Computed values

When wz-MgO with 6 Be in place of Mg in 16 formula units (one quasi-random structure, cell and atomic positions fully optimized) is calculated with PBEsol (remark: not checked against measurements; the rock-salt cell is probably only metastable; the rock-salt cell is far from its ideal form; the wurtzite cell's phonons weren't tested), the energy above the rock-salt phase is -57.2 meV per formula unit.